{"compound": "Co3ZrTi2", "space_group": "P4/mmm, tetragonal", "method": "r2SCAN meta-GGA", "energy of formation [eV per atom]": -0.3}
{"compound": "Y4Sb3Se", "space_group": "Pmm2, orthorhombic", "method": "HSE06 hybrid DFT", "remark": "doubtful: it includes the strain energy of another functional's geometry", "energy of formation [eV per atom]": -1.5}
{"compound": "ZrRhGa", "space_group": "P-6m2", "method": "vdW-DF-C09", "energy of formation [eV per atom]": -0.7}
{"compound": "Ni2LaSiN", "space_group": "Cmcm, orthorhombic", "method": "r2SCAN meta-GGA", "energy of formation [eV per atom]": -0.8}